{"compound": "FeGe", "space_group": "No. 12", "method": "DFT (r2SCAN)", "root-mean-square displacement of Fe along one axis at 298 K [angstrom]": 0.075, "root-mean-square displacement of Ge along one axis at 298 K [angstrom]": 0.084}
{"compound": "orthorhombic TiLa2O5", "method": "DFT (r2SCAN)", "root-mean-square displacement of La along one axis at 298 K [angstrom]": 0.072, "root-mean-square displacement of Ti along one axis at 298 K [angstrom]": 0.077, "root-mean-square displacement of O along one axis at 298 K [angstrom]": 0.093}
{"compound": "BiCa3Sb", "space_group": "No. 59", "system": "CB electrons", "method": "r²SCAN + spin-orbit coupling", "remark": "The undoped crystal's own electrons and holes change the coefficient by 10 μV/K or more up to 10¹⁸ per cm³ at 600 K and up to 10¹⁹ at 900 K, and the second set's often at heavier doping and lower temperature too. Those values hang on the gap, and on giving electrons and holes the same relaxation time. r2SCAN usually makes a gap too narrow. HSE06 gives these bands a gap of 0.82 eV", "S at carrier concentration 1e+18 cm⁻³ and T = 900 K [μV K⁻¹]": -119, "S at carrier concentration 1e+19 cm⁻³ and T = 900 K [μV K⁻¹]": -455, "S at carrier concentration 1e+20 cm⁻³ and T = 900 K [μV K⁻¹]": -314, "S at carrier concentration 1e+21 cm⁻³ and T = 900 K [μV K⁻¹]": -124}
{"compound": "CrBeDy3S7", "space_group": "No. 173", "method": "DFT (r2SCAN)", "remark": "without LO-TO splitting", "ω_max(Γ) [cm-1]": 542}
{"compound": "Nb2SnO6", "space_group": "No. 146", "system": "valence-band holes", "method": "r²SCAN + spin-orbit coupling", "peak relaxation-time-normalized power factor at 300 K [×10¹⁰ W/(m K² s)]": 18, "peak relaxation-time-normalized power factor at 600 K [×10¹⁰ W/(m K² s)]": 15, "peak relaxation-time-normalized power factor at 900 K [×10¹⁰ W/(m K² s)]": 13}
{"compound": "cubic SnCsCl3", "space_group": "No. 221", "system": "CB electrons", "method": "r²SCAN + spin-orbit coupling", "remark": "The undoped crystal's own electrons and holes change the coefficient by 10 μV/K or more up to 10¹⁸ per cm³ at 900 K, and the second set's often at heavier doping and lower temperature too. Those values hang on the gap, and on giving electrons and holes the same relaxation time. r2SCAN usually makes a gap too narrow. HSE06 gives these bands a gap of 0.81 eV", "S at carrier concentration 1e+18 cm⁻³ and T = 300 K [μV K⁻¹]": -256, "S at carrier concentration 1e+19 cm⁻³ and T = 300 K [μV K⁻¹]": -113, "S at carrier concentration 1e+20 cm⁻³ and T = 300 K [μV K⁻¹]": -54}
{"compound": "CoMgGe2O6", "space_group": "No. 2", "method": "r²SCAN+U and HSE06", "high-frequency relative permittivity": 3.38, "ε_ionic": 4.95, "refractive index": 1.84, "linear birefringence": 0.040, "reflectivity below the band gap": 0.087, "electronic contribution to the polarizability [Å³ per formula unit]": 11.6}
{"compound": "Pt3PrB", "space_group": "No. 99", "system": "CB electrons", "method": "r²SCAN + spin-orbit coupling", "remark": "The undoped crystal's own electrons and holes change the coefficient by 10 μV/K or more up to 10²⁰ per cm³ at 300 K, up to 10²¹ at 600 K and up to 10²¹ at 900 K, and the second set's often at heavier doping and lower temperature too. Those values hang on the overlap, and on giving electrons and holes the same relaxation time. r2SCAN can close a real gap. In the DFT code and without spin-orbit coupling, HSE06 gives these bands no gap", "S at carrier concentration 1e+18 cm⁻³ and T = 300 K [μV K⁻¹]": -2, "S at carrier concentration 1e+19 cm⁻³ and T = 300 K [μV K⁻¹]": -2, "S at carrier concentration 1e+20 cm⁻³ and T = 300 K [μV K⁻¹]": -2, "S at carrier concentration 1e+21 cm⁻³ and T = 300 K [μV K⁻¹]": -3}
{"compound": "Ir3Si4", "space_group": "No. 62", "method": "DFT (r2SCAN)", "phonon cutoff frequency [cm-1]": 500, "first moment of the normalized phonon density of states [cm-1]": 257, "first-moment Debye temperature [K]": 493, "max. phononic bandgap width [cm-1]": 47, "phonon zero-point energy EZP [meV per atom]": 47.8, "gravimetric heat capacity at constant volume (298 K) [J/(g K)]": 0.219}
{"compound": "BaPdS2O8", "space_group": "No. 12", "method": "DFT (r2SCAN)", "gravimetric heat capacity at constant volume (298 K) [J/(g K)]": 0.456}
{"compound": "half-Heusler PtTiGe", "system": "valence-band holes", "method": "r²SCAN + spin-orbit coupling", "remark": "The undoped crystal's own electrons and holes change the coefficient by 10 μV/K or more up to 10¹⁹ per cm³ at 900 K, and the second set's often at heavier doping and lower temperature too. Those values hang on the gap, and on giving electrons and holes the same relaxation time", "S at carrier concentration 1e+18 cm⁻³ and T = 300 K [μV K⁻¹]": 585, "S at carrier concentration 1e+19 cm⁻³ and T = 300 K [μV K⁻¹]": 388, "S at carrier concentration 1e+20 cm⁻³ and T = 300 K [μV K⁻¹]": 199, "S at carrier concentration 1e+21 cm⁻³ and T = 300 K [μV K⁻¹]": 65}
{"compound": "HoN", "space_group": "No. 225", "method": "DFT (r2SCAN)", "root-mean-square displacement of Ho along one axis at 298 K [angstrom]": 0.058, "root-mean-square displacement of N along one axis at 298 K [angstrom]": 0.068}
{"compound": "Al3Te3I", "space_group": "No. 62", "method": "r²SCAN and r²SCAN+rVV10", "static k value": 7.5}
{"compound": "GeBr2F10", "space_group": "No. 14", "method": "r²SCAN+rVV10", "formation enthalpy [eV atom⁻¹]": -1.61}
{"compound": "Sc5Bi4Te", "space_group": "I4/m", "method": "PBEsol + spin-orbit coupling", "a-axis resistivity at 300 K [μΩ-cm]": 26, "ρ (I ∥ c) at 300 K [μΩ-cm]": 27}
{"compound": "LaMg2NbN4", "space_group": "Pmn21", "method": "DFT (r2SCAN)", "La a-axis RMS displacement at 298 K [angstrom]": 0.074, "La rms displacement from equilibrium along b, ⟨u_b²⟩^(1/2), at 298 K [angstrom]": 0.094, "u_rms,∥c(La, 298 K) [angstrom]": 0.087, "Mg a-axis RMS displacement at 298 K [angstrom]": 0.083, "Mg rms displacement from equilibrium along b, ⟨u_b²⟩^(1/2), at 298 K [angstrom]": 0.080, "u_rms,∥c(Mg, 298 K) [angstrom]": 0.086}